Simulation summary

| Compound | Symmetry | Theory | Result |
|---|---|---|---|
| TlAgMoCl6 | P21 | HSE06 | largest absolute integrated magnetization in any Mo atomic sphere 1.48 μB |
| Ca3Au2Zn | Pnma | r2SCAN | ⟨q_Bader⟩(Ca) 1.36 e; ⟨q_Bader⟩(Au) -1.85 e; ⟨q_Bader⟩(Zn) -0.40 e |